Ba2Pt5Ag5 [Pmmm] by r2SCAN → average interband ε₂ between 800 and 2500 nm 15
VWMn2 [P4/mmm] by r2SCAN → average interband ε₂ between 800 and 2500 nm 32
FeIr$_5$Ti$_4$ [P4/mmm, no. 123] by r2SCAN → average interband ε₂ between 800 and 2500 nm 31
Y2ScAuN [P4/mmm] by r2SCAN → average interband ε₂ between 800 and 2500 nm 18
Pd12Al3Sb [P4/mmm] by r2SCAN → average interband ε₂ between 800 and 2500 nm 38
Al$_2$MnTa [P4mm, no. 99] by r2SCAN → average interband ε₂ between 800 and 2500 nm 13
MoNiV [P4/nmm, no. 129] by r2SCAN → average interband ε₂ between 800 and 2500 nm 48
AlNi$_2$Si [P4/mmm, no. 123] by r2SCAN → average interband ε₂ between 800 and 2500 nm 14
As$_4$Ca$_3$Ni$_2$Rh$_2$ [P$\bar{3}$m1, no. 164] by r2SCAN → average interband ε₂ between 800 and 2500 nm 19
CuPd$_6$Y [P4/mmm, no. 123] by r2SCAN → average interband ε₂ between 800 and 2500 nm 39
MoWZr [Imma, no. 74] by r2SCAN → average interband ε₂ between 800 and 2500 nm 33
Al$_{14}$Co$_3$Y$_2$ [P6$_3$/mmc, no. 194] by r2SCAN → average interband ε₂ between 800 and 2500 nm 47